We ran DD-PBE0 on HSE06 geometries on Mn_Al in AlN (aluminum nitride) (charge +1, spin 3/2, about Cs symmetry, nucleus: Al with 4 N at 1.87 to 1.94 Å, 3.13 Å from the atom with the most spin) (remark: the isotropic part lacks core polarization) and found that its ²⁷Al Fermi contact coupling A_iso is 4.69 MHz and its b(²⁷Al) = (A∥ − A_iso)/2 is 0.83 MHz.